YAu8Ga2 (space group C2/m) was studied in r²SCAN, where its cell volume per atom equals 18.5 Å3/atom.